Calculated properties

At the r2SCAN level, F substituting for O in a sheet of NiO2 (1 in 24) (remark: doubtful: differences from other cells or methods may come from unequal k-meshes, smearings or other settings) shows a largest single-site spin moment (m$_{max}$) of 0.344 μB.
At the HSE06 level, $\mathrm{Sb_{Te}}$ in K$_3$TaSeTe$_3$ (R3m) (substituted fraction x = 1/12) shows a cell length a of 12.62 angstrom, a lattice parameter c of 7.099 angstrom, a mean dopant–nearest-neighbour distance of 2.696 angstrom and a per-atom volume change ΔV/V$_0$ of 0.020 %.
At the r2SCAN level, a (100)-oriented surface of Ba$_4$As$_2$O (I4mm) (film thickness 7.6 Å) shows an average distance from each atom to its closest neighbor of 2.842 angstrom, a geometric slab thickness excluding atomic radii of 5.810 angstrom and a min. internuclear distance of 2.565 angstrom.
At the HSE06 level, neutral $\mathrm{Se_{S}}$ (site 2 of 3) in ordered PbS$_{0.75}$Se$_{0.25}$ (P2/m) (32-atom cell, chemical potentials of the pure elements) (remark: doubtful: it includes the strain energy of another functional's geometry) shows an energy of formation of -0.1 eV.
At the HSE06 level, a (110)-oriented surface of ordered Sr$_{0.5}$Ca$_{2.5}$Mg$_2$ (P4/mmm) (film thickness 8.4 Å) shows a DOS near E$_F$ (about ±0.2 eV) of 0.806 states/eV per atom.
According to HSE06, Mg2SeS5 (C2/c) has a computed band gap E$_g$ of 0.0 eV.
At the r2SCAN level, LaAu$_4$Ag$_2$ (I4/mmm) shows a mean atomic volume of 20 Å³/atom.
According to r2SCAN, neutral $\mathrm{Sb_{i}}$ in Zr$_3$Pd$_4$Sb$_4$ (I-42m) (cell size N$_{atoms}$ = 33) has a maximum host-atom displacement Δr$_{max}$ of 0.226 angstrom.
At the r2SCAN level, $\mathrm{Se_{Sb}}$ (next to 4 Al) in ordered Ga$_{0.25}$Al$_{0.75}$Sb (Amm2) (substituted fraction x = 1/16) shows a substitutional energy of 0.1 eV.
According to WC, Si substituting for Li (site 3 of 3) in Li7TaO6 (R3) (3.57% Si) has a total spin moment per cell of 1 μB.
At the HLE16 level, $\mathrm{Bi_{Mg}}$ (next to 2 S and 2 Te) in Mg$_3$Zn$_3$S$_2$Te$_4$ (P1) (substituted fraction x = 1/9) (remark: doubtful) shows a computed widest gap in the density of states around E$_F$ of 1.110 eV.
According to TM, a (001)-oriented surface of CaGaAl$_2$ (Pnma) (film thickness 11.3 Å) has a work function Φ of 3.8 eV.
At the HSE06 level, AcHO2 (P21) shows a computed widest gap in the density of states around E$_F$ of 4.995 eV and a computed HOMO-LUMO energy gap ΔE$_{HL}$ of 4.995 eV.
According to HSE06, a (010)-oriented surface of CsRbPdSe$_2$ (Imm2) (film thickness 15.2 Å) has an average distance from each atom to its closest neighbor of 2.862 angstrom, a geometric slab thickness excluding atomic radii of 14.43 angstrom and a min. internuclear distance of 2.502 angstrom.
According to HSE06, LaPt$_4$Ni (P6/mmm) has a heat of formation of -0.8 eV/atom.
According to HSE06, a (100)-oriented surface of Cs$_2$SnCl$_2$I$_2$ (I4/mmm) (film thickness 8.3 Å) has an average distance from each atom to its closest neighbor of 3.135 angstrom, a geometric slab thickness excluding atomic radii of 5.659 angstrom and a min. internuclear distance of 2.707 angstrom.
At the r2SCAN level, $\mathrm{Ba_{Rb}}$ in Rb$_2$LiInF$_6$ (Fm-3m) (substituted fraction x = 1/8) shows a cell length a of 8.420 angstrom, an average nearest-neighbor distance at the 12-coordinate dopant site of 2.861 angstrom and a per-atom volume change ΔV/V$_0$ of 1.384 %.
According to PBEsol, Mo$_2$CoNi$_2$Si$_4$ (P-3m1) has a compression modulus of 194 GPa.
According to PBEsol, RuNi$_4$Al$_5$ (C2/m) has a lowest zone-center optical phonon frequency (negative if imaginary) of 125.9 1/cm.
According to rev-vdW-DF2, neutral $\mathrm{V_{Zn}}$ (site 4 of 4) in Zn$_7$SSe$_6$ (Imm2) (28-atom cell, chemical potentials of the pure elements) (remark: doubtful: it includes the strain energy of another functional's geometry) has an energy of formation of 3.0 eV.
At the HSE06 level, the (010) surface of GdF3 (Pnma) (10.4 Å film) shows a conduction band minimum below the vacuum level of 1.5 eV.
According to MS1, a (100)-oriented surface of rubidium hydrosulfide (Cmcm) (film thickness 7.3 Å) has an ionization energy of 4.4 eV.
At the HSE06 level, a neutral H interstitial in MgZnGa2Al2O8 (Imm2) (28-atom cell) shows a computed widest gap in the density of states around E$_F$ of 2.616 eV, a computed HOMO-LUMO energy gap ΔE$_{HL}$ of 2.616 eV, a total spin moment per cell of 1 μB and a largest single-site spin moment (m$_{max}$) of 0.340 μB.
At the PET-OMat-S+D3(BJ) (machine-learned potential) level, InAlS$_3$ (Cmc2$_1$) shows a Voigt–Reuss–Hill shear modulus of 14.58 GPa, a Hill Young's modulus E$_H$ of 38.99 GPa and a Poisson's ratio (Hill) of 0.337.
According to optB88-vdW, $\mathrm{Fe_{Ru}}$ in RuAgF$_6$ (P-31c) (substituted fraction x = 1/6) has a total spin moment per cell of 18 μB and a largest single-site spin moment (m$_{max}$) of 2.539 μB.
According to vdW-DF2, a neutral Sr vacancy (next to 4 F and 5 O) in Sr2FeO3F (I4mm) (28-atom cell) has a total spin moment per cell of 1.999 μB and a largest single-site spin moment (m$_{max}$) of 3.593 μB.
At the HSE06+D3(BJ) level, a neutral Te vacancy (site 4 of 7) in HfZr3SeTe7 (Pm) (24-atom cell, from the pure elements) (remark: doubtful: it includes the strain energy of another functional's geometry) shows an energy of formation of 3.8 eV.
At the HSE06 level, a (001)-oriented surface of La$_2$IrRhB$_2$N$_2$ (P-4m2) (film thickness 22.5 Å) (remark: doubtful: it includes the strain energy of another functional's geometry) shows a surface energy of 1.0 J m-2.
According to HSE03, SrTlO2Br (P21/m) has a computed minimum direct energy gap of 3.490 eV.
According to r²SCAN+D3(BJ)-ATM, a (110)-oriented surface of calcium silicon nitride (I-42d) (film thickness 9.2 Å) has a surface energy of 1.8 J m-2.
At the r2SCAN level, a (10-10)-oriented surface of YAgAl (P-62m) (film thickness 18.6 Å) shows an average distance from each atom to its closest neighbor of 2.811 angstrom, a geometric slab thickness excluding atomic radii of 17.36 angstrom and a min. internuclear distance of 2.661 angstrom.
At the HSE06 level, neutral $\mathrm{V_{Hf}}$ in HfNbRh$_6$ (P4/mmm) (32-atom cell, chemical potentials of the pure elements) (remark: doubtful: it includes the strain energy of another functional's geometry) shows an energy of formation of 6.4 eV.